Li2Ba2BeSi5O14 (C2) was studied in r2SCAN, where its formation energy equals -3.03 eV per atom.
CuTaS3 (Cm) (non-spin-polarized) was studied in r2SCAN, where its formation energy equals -0.89 eV per atom.
Within r2SCAN, half-Heusler YPtBi is found to have a formation energy of -1.17 eV per atom.
LiCr2F6 (C2/c) was studied in r²SCAN+U, where its formation energy equals -2.97 eV per atom.
Within r²SCAN+U, Na4Co5O9 (C2/m) is found to have a formation energy of -1.44 eV per atom.
PbThO3 (P2_1/m) was studied in r2SCAN, where its formation energy equals -2.94 eV per atom.
Zr6Sn2Si (P-62m) was studied in r2SCAN, where its formation energy equals -0.68 eV per atom.
Within r2SCAN, Na4Al3Si3O12Br (P-43n) is found to have a formation energy of -2.90 eV per atom.
Within r2SCAN, Ga4P5H3 (P1) is found to have a formation energy of -0.31 eV per atom.
HfMoO4(TeO3) (P2_1/c) (non-spin-polarized) was studied in r2SCAN, where its formation energy equals -2.28 eV per atom.
LaHg2F7 (Imm2) was studied in r2SCAN, where its formation energy equals -2.70 eV per atom.
K2Li4Te3 (P4/nmm) was studied in r2SCAN, where its formation energy equals -1.24 eV per atom.
PbICl (Pnma) was studied in HSEsol, where its formation energy equals -0.96 eV per atom.
Within r²SCAN+rVV10, AgAuTe2 (P-3m1) is found to have a formation energy of 0.05 eV per atom.
Cs3Mo2Br9 (R3m) was studied in r²SCAN+U, where its formation energy equals -1.45 eV per atom.
CsReO2F4 (Cm) was studied in r²SCAN+rVV10, where its formation energy equals -2.49 eV per atom.